DFT results

formula & space group & case & functional & remark & result \\
\hline
wurtzite beryllium oxide & P6$_{3}$mc & indium substituting for beryllium, +1 charge state, 1 × 10²⁰ defects per cm³, at 300 K within the relaxation time approximation, excluding scattering by free carriers & PBEsol (partly with r2SCAN force constants) + T-matrix and Boltzmann transport & the same calculation in r2SCAN missed its lab check on dopants that give free carriers; the defect's scattering is probably a little low; from a small supercell, whose images affect the defect strongly & phonon frequency (below which 50% of the heat is carried) 10 THz; phonon mean free path (below which 50% of the heat is carried) 41 nm \\
Ca adatom on CaSi$_{2}$(10$\bar{1}$1) (R$\bar{3}$m, Ca/Si termination) & - & unreconstructed surface, lowest-energy termination & PBEsol & the same calculation in r2SCAN missed its lab check on pure metals' adatoms; uses lower magnetic states in which it wasn't relaxed; this ideal face wouldn't be stable in equilibrium & migration barrier (along [010]) 1.08 eV; activation energy of diffusion, formation plus migration (along [010], stoichiometric crystal at 300 °C) 1.77 eV \\
HCN* dissociation to CN* and H* on C54-phase TiSi$_{2}$(131) with mixed Si/Ti termination (indexed with a < b < c) & - & - & rev-vdW-DF2 & - & C-H distance in the transition state (breaking bond) 1.54 Å; magnitude of the transition state's imaginary frequency (rigid slab) 911 cm-1; net Bader charge on the adsorbate in the transition state -1.25 e; zero-point correction to the forward barrier -0.15 eV \\
oxygen substituting for nitrogen at the 180-degree domain wall on (21$\bar{3}$0) in wurtzite AlN & - & IDB*-type boundary kinked every 2½ cells, advancing by displacement of its kinks, defect in the +1 charge state, 123 Å² of wall per defect & r2SCAN on r2SCAN+rVV10 geometries & not checked against measurements & barrier for the same area of wall without the defect 1.519 eV \\
β-Si3N4(0001) with 6.0 OH and 6.0 NH per nm² & - & reaction O-H* + HfCl4 → O-HfCl3* + HCl (first ligand exchange), 1.50 nm² cell & ωB97M-V//r2SCAN+rVV10 & r2SCAN+rVV10 missed its lab check on barriers; a lower path may exist & activation barrier (from the adsorbed state) 1.10 eV; transition-state energy (relative to the separated reactants) -0.01 eV; reverse barrier (from an intermediate) 0.60 eV; overall barrier (largest rise from any state to a later one, desorption included) 1.18 eV \\
Si-N bond-breaking reaction in wet etching of silicon nitride by aqueous HF plus H$_{3}$O⁺ (cluster model Si(OH)F$_{2}$-NHSiH$_{3}$) & - & associative reaction path, 1 M etchant as a preformed complex, 3 added explicit waters & LC-ωPBE-D3(BJ)/SMD//B3LYP-D4 & this method missed its lab check; the change with temperature is unreliable; ωB97M-V's Si-N barriers are far below those from measured etch rates & log10 of the Eyring rate per bond in s⁻¹ (80 °C, 1 mol/L of preassociated etchant) 3.6 \\
a-HfO$_{2}$ with an OH site density of 6.7 sites/nm² & - & HfCl4 adsorbed on a full inhibitor layer of 2,2,6,6-tetramethyl-3,5-heptanedione (enol) (bound by Hthd + OH* → C11H19O2* + H2O; 1.7 per nm²), less one molecule per cell,, 1.19 nm² supercell & r2SCAN+rVV10 & not checked against measurements; one patch of a glass that a learned potential made & molecular adsorption energy (negative if bound) -2.67 eV \\
non-crystalline InGaZnO$_{4}$ formed by cooling at 3 kelvin per picosecond & - & O atom (bonded to 1 In, 1 Ga and 2 Zn; 3.55 Å from the defect) at interstitial H (charge +1; as a hydroxyl; nearest metals Zn at 2.6 Å, Ga at 2.6 Å, Zn at 2.7 Å, In at 2.8 Å and In at 3.2 Å) & HSE06 on r2SCAN geometries & such values missed their lab check; a learned potential made the glass; includes a lasting rearrangement of the glass & quadrupole coupling C_Q of ¹⁷O 3.57 MHz \\
the gas-phase dissociative electron attachment e⁻ + IrI(CO)2 → Ir(CO)2 + I⁻ & - & - & ωB97M-V//ωB97X-D3(BJ) & not checked against measurements & thermochemical threshold energy at 0 K -0.37 eV \\
H/graphene (one H atom, pristine free-standing sheet) & - & landing-site geometry & rev-vdW-DF2 on r2SCAN+rVV10 geometries & - & net spin moment 0.99 μB \\
h-BN (monolayer, free-standing), defect: In_B & - & - & rev-vdW-DF2 & the conduction band edge is a weakly bound state; such values missed their lab check & transition level below conduction band (0/-1) 2.05 eV \\
aqueous conversion of [Cu(C3H6NO3)(H2O)2] (distorted seesaw, singlet, ligand bound by 1 alcohol OH and 1 amine N, protonated at coordinated alcohol O) to [Cu(C3H6NO3)(H2O)3] (tetrahedral, singlet, ligand bound by 1 amine N, protonated at alcohol O) & - & balanced by liquid water; ligand, in any protonation state: L-serinate & r2SCAN-D4/SMD//B3LYP-D4 with no outer waters & not checked against measurements; a structure keeps a stray imaginary mode & standard Gibbs energy change at 25 °C 13.5 kJ/mol \\
reaction Ni(CH3CH(CH3)NCHCNCH(CH3)CH3)(iPr-dad)* → Ni(iPr-dad)* + CH3CH(CH3)NCHCNCH(CH3)CH3* on Si-terminated NiSi2(111) & - & iPr-dad: 1,4-diisopropyl-1,4-diazabutadiene & rev-vdW-DF2 & this method puts whole depositions too far uphill & reaction energy (each species adsorbed separately) -0.61 eV \\
the reaction AlBrCl3* → AlBrCl2* + Cl* on Al-terminated Al3Ta(110) & - & - & optB88-vdW//rev-vdW-DF2 & this method puts whole depositions too far uphill & reaction energy (each species adsorbed separately) -0.21 eV \\
fluorinated silicate glass (SiOF) containing 7 at.% F (Si$_{36}$F$_{8}$O$_{68}$ cell) & - & one He atom & rev-vdW-DF2 on r2SCAN+rVV10 geometries & not checked against measurements; the glass is a bond-switching model & barrier to permeation (highest point of the easiest path through the glass, relative to the free gas, median over 5 cells) 0.16 eV; barrier to diffusion (highest point of the easiest path through the glass, relative to the lowest site, median over 5 cells) 0.22 eV \\
diamond-cubic Ge & Fd-3m & O on Ge's site, at the measured lattice, charge -2, Cs symmetry, atom: the defect's O, with 2 Ge as neighbours & r2SCAN & - & single-atom (Einstein) wavenumber (stiffest axis, with all other atoms held) 653 cm-1; single-atom (Einstein) wavenumber (middle axis, with all other atoms held) 227 cm-1; single-atom (Einstein) wavenumber (softest axis, with all other atoms held) 130 cm-1 \\
ZrIn$_{3}$ & I4/mmm & r²SCAN geometry & r2SCAN+SOC & - & ballistic conductance per area (across the (001) plane) 0.236 ×10¹⁵ S/m²; ballistic conductance per area (across the (100) plane) 0.369 ×10¹⁵ S/m²; ballistic conductance per area (across the (110) plane) 0.374 ×10¹⁵ S/m²; ballistic conductance per area (across the (101) plane) 0.365 ×10¹⁵ S/m²; ballistic conductance per area (across the (111) plane) 0.371 ×10¹⁵ S/m² \\
amorphous indium gallium oxide with an atomic In:Ga ratio of 1:5 & - & Ga atom (neighbours O at 1.87, 1.91, 2.00 and 2.09 Å; H at 1.59 Å; nearest metal Ga at 3.01 Å; 1.59 Å from the defect) at an O vacancy holding two H (charge 0; as two H on metals; the missing O was bonded to 1 In and 3 Ga; nearest metals Ga at 2.1 Å, Ga at 2.1 Å, In at 2.3 Å, Ga at 2.8 Å and In at 3.5 Å) & r2SCAN & such values missed their lab check; a learned potential made the glass & quadrupole coupling C_Q of ⁷¹Ga -26.2 MHz; field-gradient asymmetry η 0.11 \\
a-Al$_{2}$O$_{3}$ with an OH site density of 7.2 sites/nm² & - & reaction [C2H5O]* + Mo(PhEt)2 → [C2H5O]Mo(PhEt)* + PhEt (Mo(PhEt)2 = bis(ethylbenzene)molybdenum) at a full inhibitor layer of ethanol (bound by EtOH + OH* → C2H5O* + H2O; 5.4 per nm²), less one molecule per cell,, 1.11 nm² supercell & rev-vdW-DF2//r2SCAN+rVV10 & not checked against measurements; crowded by its periodic images; from a constrained structure, not a true saddle; one patch of a glass that a learned potential made; the slab has a lower form; the top may be a constrained point on the way into the layer & activation barrier (from the adsorbed state) 3.20 eV \\
zinc oxide (ZnO) & - & vanadium substituting for zinc, q = +3, defect density 1×10²⁰ cm⁻³, without phonon-carrier scattering & HSE06 (partly with r2SCAN force constants) + T-matrix and Boltzmann transport & the same calculation in r2SCAN missed its lab check on dopants that give free carriers; the defect's scattering is probably a little low; the longest shear waves are probably too slow & mean phonon-defect scattering rate (0.5 THz) 0.10 ns⁻¹; mean phonon-defect scattering rate (1 THz) 1.1 ns⁻¹ \\
gallium phosphide (GaP) & - & vacant gallium site, charge -1, spin 1, about C3v symmetry, nucleus: P with 3 Ga at 2.34 to 2.36 Å, with the most spin, mean of 3 alike & HSE06 & - & net spin on the atom (in its Voronoi cell) 0.456 electrons; net s spin on the atom (in its PAW sphere) 0.028 electrons; net p spin on the atom (in its PAW sphere) 0.244 electrons \\
amorphous SiCN:H with a hydrogen content of 39 at.% (simulation cell Si$_{36}$N$_{22}$C$_{28}$H$_{54}$) & - & one CO2 molecule, transition state at the bottleneck of one simulation cell, in a ring of 12 Si, 5 C and 7 N atoms, centered 1.79 Å from the nearest atom of the unperturbed glass, shortest contact O–H 1.99 Å & r2SCAN+rVV10 & the glass is a bond-switching model; for the intact gas, which may also react with the glass & harmonic wavenumber of the guest with the glass held still (7th highest mode) 220 cm-1; harmonic wavenumber of the guest with the glass held still (8th highest mode) 100 cm-1 \\
unimolecular gas-phase decomposition of TaCl(OH) to TaCl + OH & - & - & r2SCAN-D4//ωB97X-D3(BJ) & not checked against measurements; includes a large, rough spin-orbit shift; a ground state's spin is unsure & bond dissociation energy at 0 K 5.87 eV \\
amorphous oxide with a metal composition of In:Ga:Zn = 2:1:2 & - & O atom (bonded to 1 In, 1 Ga and 2 Zn at 1.85 to 2.15 Å), defect-free, melt-quenched sample 4 & LAK on r2SCAN geometries & such values missed their lab check; a learned potential made the glass & quadrupole coupling C_Q of ¹⁷O -2.83 MHz \\